First-principles data

[PET-OMAD-S+D3(BJ) (machine-learned potential)] BaSeSO6 (R3) (remark: without LO-TO splitting): maximum zone-center phonon frequency (no LO-TO splitting) = 1224 cm-1
[HSE06] Ag₂LaZn (R-3m) (remark: without LO-TO splitting): maximum zone-center phonon frequency (no LO-TO splitting) = 145 cm-1